Computed values

Calculations on a Si atom (bonded to 4 Si at 2.34 to 2.39 Å; 0.9 Å into the Si from the interface) in a stack of Si(110)–SiO$_2$ interface with r²SCAN ΔSCF on HSE06 geometries (remark: atoms' shifts narrowly missed their lab check; one small model of the interface; the frozen core made Si's shifts 12% too large in test molecules) yield a core-level Si 2p binding-energy shift (relative to the mean line inside the Si) of -0.20 eV.

Calculations on the sulfur-tin pair (S$_\text{Si}$–Sn$_\text{Si}$) in diamond cubic silicon in Fd$\bar{3}$m (charge 0, atom: Si with 3 Si at 2.33 to 2.34 Å and 1 S at 2.43 Å, 2.4 Å from the defect) with r²SCAN ΔSCF (remark: such values missed their lab check; one k-point can split like atoms by about 0.3 eV; the frozen core may make Si's shifts 10 to 20% too large; less sure, as charge may have moved towards the hole) yield a core-level Si 2p binding-energy shift (relative to the perfect crystal) of 0.02 eV and a final-state (screening) part of the Si 2p shift (relative to the perfect crystal) of -0.54 eV.